First-principles data

PET-MAD-S 1.6 (machine-learned potential) run on ordered HfSe0.75Te1.25, 2D form, in-plane ε_xx = ε_yy = +0.75% finished: energy relative to the unstrained cell = 0.969 meV/atom, mean in-plane stress, positive in tension = 0.460 N/m
HSE06 run on L12 Co3Nb finished: theoretical band gap = 0.00 eV
HSE06 run on Ba6SiGeO2 [P4/mmm] finished: volume = 30.9 Å³ per atom
HISS run on GaMnNi2 [P4/mmm] finished: theoretical band gap = 0.00 eV [experimental value: GaMnNi2 (phase not stated): band gap = 0 eV (metallic, no gap)]
EAM (force field) run on Co6Cu [C2/m] finished: lowest optical phonon at the zone centre (negative if imaginary) = 116.4 cm⁻¹
AM05 run on CoFe3Ni4 [P4/mmm] finished: density of states within about 0.2 eV of the Fermi level = 0.770 states/eV per atom, spin polarisation near the Fermi level = -45.57 %, largest spin moment on one atom = 2.479 μB
HSEsol run on C8H2F4O4 [C2/m] finished: theoretical smallest direct gap = 5.199 eV
r2SCAN run on Na2SnTe4Zn [I-4] (remark: doubtful) finished: mean electron mass = 1.05 electron masses
r²SCAN-L run on BGaIn2N4 [Amm2] finished: theoretical band gap = 0.37 eV
MACE-MPA-0 (machine-learned potential) run on As2Be [C2/c], (001) in-plane biaxial strain of -1.6% finished: energy relative to the unstrained cell = 3.676 meV/atom, mean in-plane stress, positive in tension = -1.895 GPa
PBEsol run on Fe3Pd2Ni [Imma], +1.6% biaxial strain in the (001) plane, other dimensions held finished: density of states within about 0.4 eV of the Fermi level = 0.750 states/eV per atom, spin polarisation near the Fermi level = -54.40 %, largest spin moment on one atom = 2.935 μB, energy relative to the unstrained cell = 8.238 meV/atom, mean in-plane stress, positive in tension = 6.353 GPa
HSE06 run on Ru2CoSi [F-43m] (remark: doubtful: the cell is unstable against strain in DFT) finished: longitudinal speed of sound in a polycrystal = 6.064 km/s, transverse speed of sound in a polycrystal = 2.991 km/s, elastic Debye temperature = 425.0 K